DFT results

1. bare Cu(111), reaction [C3H7O]* + HfCp(NMe2)3 → NMe2* + [C3H7O]Hf(C5H5)(NMe2)2 (HfCp(NMe2)3 = (cyclopentadienyl)tris(dimethylamido)hafnium) at a full inhibitor layer of isopropanol (bound by iPrOH → C3H7O* + ½ H2; 3.4 per nm²), 1.48 nm² cell: rev-vdW-DF2//r2SCAN+rVV10 (remark: not checked against measurements; an unconfirmed saddle) transition-state energy relative to the separated reactants 1.37 eV, activation energy from the adsorbed state 1.95 eV
2. α-cristobalite SiO2(101) with 4.9 OCH3 per nm², reaction Mo(CO)6 → Mo(CO)5* + CO, 1.63 nm² cell, gas at 10 Pa: transition-state theory on HSE06-D3(BJ)//r2SCAN+rVV10 (remark: r2SCAN+rVV10 missed its lab check on sticking probabilities; a lower, reacted state exists) log10(r_net / s⁻¹) per site at 150 °C, competing reactions neglected -11.8, log10(r_net / s⁻¹) per site at 250 °C, competing reactions neglected -9.6, log10(r_net / s⁻¹) per site at 350 °C, competing reactions neglected -8.1, log10(r_net / s⁻¹) per site at 450 °C, competing reactions neglected -6.9
3. a-HfO2 with an OH site density of 6.7 sites/nm², reaction [C4H4N]* + Hf(NMe2)4 → NMe2* + [C4H4N]Hf(NMe2)3 (Hf(NMe2)4 = tetrakis(dimethylamido)hafnium) at a full inhibitor layer of pyrrole (bound by pyrrole + OH* → C4H4N* + H2O; 3.3 per nm²), less one molecule per cell,, 1.19 nm² cell, gas at 10 Pa: transition-state theory on HSE06-D3(BJ)//r2SCAN+rVV10 (remark: not checked against measurements; from a constrained structure, not a true saddle; one patch of a glass that a learned potential made; the products lie above the transition state; with estimated vibrations) log k (base 10, k in s⁻¹) for the surface reaction from the adsorbed state at 250 °C 0.0
4. a-Al2O3 with an OH site density of 7.2 sites/nm², reaction [C7H5O2]* + MoCl5 → Cl* + [C7H5O2]MoCl4* at a full inhibitor layer of benzoic acid (bound by PhCOOH + OH* → C7H5O2* + H2O; 4.5 per nm²), less one molecule per cell,, 1.11 nm² cell: optB88-vdW//r2SCAN+rVV10 (remark: not checked against measurements; a chelated product may be lower; a product has no bond to the surface, and might desorb; one patch of a glass that a learned potential made; other bonds change too; the slab has a lower form) reaction energy from the separated reactants to the adsorbed products 0.02 eV